Calculated properties

crystal  space group  method  total magnetic moment per atom [μB per atom]
Tl2FePuO8  P-1  r2SCAN  0.50
C12H16CuN4O4  P21/c  r2SCAN+rVV10  0.03
Ta(O2)F5  Imm2  r2SCAN+rVV10  0.00
BaAg2RuCl8  P-1  r2SCAN+rVV10  0.00